O/Rh(111) at -2% strain after exposure to 5 L of O2 at 390 K by kinetic Monte Carlo on BEEF-vdW (VASP) => O adatom coverage 0.33 ML